{"formula": "3C-SiC", "sg": "F-43m", "case": "Gd on C's site, charge +3, Gd relaxed off the site, no free-carrier scattering, 1e20 defects/cm³", "xc": "PBEsol (partly with r2SCAN force constants) + T-matrix and Boltzmann transport", "remark": "the same calculation in r2SCAN missed its lab check on dopants that give free carriers; the defect's scattering is probably a little low; from a small supercell, whose images affect the defect strongly", "average phonon-defect scattering rate at 2 THz [ns⁻¹]": 17, "average phonon-defect scattering rate at 3 THz [ns⁻¹]": 97, "average phonon-defect scattering rate at 4 THz [ns⁻¹]": 280, "average phonon-defect scattering rate at 6 THz [ns⁻¹]": 120, "average phonon-defect scattering rate at 8 THz [ns⁻¹]": 200, "average phonon-defect scattering rate at 12 THz [ns⁻¹]": 200}
{"formula": "methylated a-SiO₂ (SiOCH model) with 2.8 Si-CH₃ and 1.4 OH per nm²", "case": "(2,4-dimethylpentadienyl)(ethylcyclopentadienyl)ruthenium adsorbed on a full inhibitor layer of butylphosphonic acid (bound by BuPO3H2 + OH* → PC4H10O3* + H2O; 0.7 per nm²), A = 1.45 nm² per cell", "xc": "optB88-vdW//r2SCAN+rVV10", "remark": "not checked against measurements; one patch of a glass that a learned potential made; the slab may have a lower form", "molecular E_ads, negative for exothermic adsorption [eV]": -1.13}
{"formula": "Pca2_1 ZrO₂ (111) slab in vacuum (5 cation layers)", "case": "polar c axis, 46 Å² surface cell with 4 H₂O adsorbed per face and 1 H⁺ moved from the P+ face to the P− face", "xc": "r2SCAN+rVV10", "remark": "not checked against measurements", "bulk-referenced out-of-plane strain between cation planes 1 and 2 (labeled from the face with positive bound polarization charge) [%]": -0.6, "bulk-referenced out-of-plane strain between cation planes 2 and 3 (labeled from the face with positive bound polarization charge) [%]": -0.2, "bulk-referenced out-of-plane strain between cation planes 3 and 4 (labeled from the face with positive bound polarization charge) [%]": -0.1, "bulk-referenced out-of-plane strain between cation planes 4 and 5 (labeled from the face with positive bound polarization charge) [%]": -0.3}
{"formula": "surface step CHCC* + O* → CCC* + OH* on the (111) face of molybdenum", "xc": "optB88-vdW//rev-vdW-DF2", "remark": "the same calculation in rev-vdW-DF2 missed its lab check", "activation energy E_a (reference: reactants adsorbed separately) [eV]": 1.59}